DFT results

Compound & Space group & Case & Method & Result \\
\hline
Nb3Fe3Ni3InGa2 & Imm2 & - & GGA-PBEsol & D(E) averaged from about 0.4 eV below to about 0.4 eV above EF 0.717 states/eV per atom; spin polarisation of the electronic states near the Fermi level -2.17 %; Hill-averaged shear modulus GH 61.23 GPa; VRH-averaged elastic modulus E 166.2 GPa; maximum zone-centre vibrational frequency of the computational cell 245.7 cm-1; largest on-site spin moment 1.208 μ_B \\
YCo2Si2 & I4/mmm & in the unit cell of YAu2Si2 & r²SCAN & D(E) averaged from about 0.2 eV below to about 0.2 eV above EF 0.576 states/eV per atom; spin polarisation of the electronic states near the Fermi level 5.70 %; largest on-site spin moment 0.976 μ_B; Drude plasma energy ħω_p averaged over directions 4.508 eV; intraband plasma energy for polarisation parallel to the basal plane 4.573 eV; bare c-axis plasma frequency ωp,c 4.377 eV \\
HfRh2Ga & I4/mmm & - & HSE12 & D(E) averaged from about 0.4 eV below to about 0.4 eV above EF 0.414 states/eV per atom \\
BaLa2Se3 & P-3m1 & strained +3.6% in shear between [11-20] and [0001] & TASK & D(E) averaged from about 0.2 eV below to about 0.2 eV above EF 0.406 states/eV per atom \\
Ta2AlC MAX phase & P63/mmc & -2.4% biaxial strain in the (10-10) plane & r2SCAN+SOC & D(E) averaged from about 0.2 eV below to about 0.2 eV above EF 0.300 states/eV per atom; E_strained − E_unstrained 20.95 meV atom⁻¹; average in-plane stress (tensile positive) -10.23 GPa \\
ZrTi2Pd3Si3 & P3m1 & - & PET-OMat-S (machine-learned potential) & formation energy -0.7 eV atom⁻¹ \\
MgGa2SnN4 & I-42m & - & GGA-PBEsol & lowest optical-branch frequency at the BZ center (negative for an imaginary mode) 169.6 cm-1 \\
CsYIn2Br6 & R3 & - & r²SCAN & low-frequency dielectric constant 13 \\